Relaxed structures from a DFT study of the gas-phase protolysis Cu(dmap)2 + HI → Cu(dmap)I + Hdmap; Hdmap: 1-dimethylamino-2-propanol, dmap: 1-dimethylamino-2-propoxide

They can include metastable forms and fragments. Learned potentials proposed many of the starting structures.

A free molecule (5 C, 1 Cu, 12 H, 1 I, 1 N and 1 O atoms, doublet), relaxed in ωB97X-D3(BJ):
21
pbc="F F F"
Cu -1.315 -1.558 -0.065
C -0.017 1.045 2.708
H 0.593 0.242 3.152
H 0.588 1.965 2.651
H -0.872 1.231 3.373
C -0.52 0.622 1.332
H -1.12 1.461 0.916
O -1.305 -0.537 1.429
C 0.639 0.329 0.378
H 1.207 1.232 0.087
H 1.328 -0.371 0.874
N 0.114 -0.36 -0.829
C -0.568 0.569 -1.748
H -1.01 -0.004 -2.574
H 0.148 1.307 -2.151
H -1.37 1.1 -1.218
C 1.17 -1.097 -1.541
H 0.729 -1.625 -2.397
H 1.618 -1.839 -0.867
H 1.954 -0.402 -1.893
I -1.991 -3.311 -1.619

The products' complex (10 C, 1 Cu, 25 H, 1 I, 2 N and 2 O atoms, doublet), relaxed in ωB97X-D3(BJ):
41
pbc="F F F"
Cu -0.729 0.006 -0.3
C 1.874 -3.759 -0.123
H 2.868 -3.667 -0.586
H 1.172 -4.157 -0.875
H 1.939 -4.484 0.703
C 1.399 -2.4 0.379
H 2.135 -2.007 1.098
O 1.376 -1.438 -0.677
C 0.031 -2.524 1.056
H -0.661 -3.047 0.383
H 0.139 -3.132 1.975
N -0.573 -1.223 1.393
C 0.228 -0.536 2.424
H 0.36 -1.195 3.303
H -0.28 0.391 2.705
H 1.21 -0.264 2.018
C -1.946 -1.416 1.887
H -1.95 -2.011 2.819
H -2.538 -1.932 1.119
H -2.389 -0.429 2.081
C 0.273 3.541 1.334
H 0.588 4.517 0.929
H 1.168 2.989 1.666
H -0.364 3.719 2.213
C -0.497 2.719 0.3
H -1.375 3.323 -0.018
O -0.908 1.499 0.835
C 0.371 2.449 -0.929
H 1.346 2.058 -0.596
H 0.551 3.359 -1.535
N -0.257 1.396 -1.757
C 0.677 0.919 -2.786
H 0.204 0.106 -3.352
H 1.588 0.537 -2.306
H 0.944 1.739 -3.477
C -1.496 1.88 -2.387
H -1.918 1.078 -3.006
H -1.288 2.766 -3.014
H -2.23 2.143 -1.615
I -1.815 -1.737 -1.919
H 0.773 -1.775 -1.364
